First-principles data

crystal; case; method; remark; σ_abs at the only O K-edge peak [Mb]
a-InGaZnO4 (cooling rate 3 K/ps); mean spectrum of 8 random O atoms, defect-free, quenched sample 1, 1 eV broadening, energy scale calibrated to ZnO's measured peak; r²SCAN with half a core hole; "not checked against measurements; a learned potential made the glass"; 1.00